Calculated properties

Calculations on the reaction 2 N(surface) + 3/2 O2(g) → 3 O(surface) + N2(g) on initially bare GaN(10-10), after replacing 2 N by 3 O at 4.1 places per nm² (0.99 nm² surface cell) with rev-vdW-DF2//r2SCAN+rVV10 (remark: not checked against measurements) yield a mean reaction energy between zero coverage and this coverage of -8.33 eV.